tetragonal LiBeP (P4/nmm, no. 129) (element: P) was studied in r2SCAN-L, where its change of ³¹P's mean shielding with volume equals -3.79 ppm per % and its maximum ³¹P shielding span equals 100 ppm.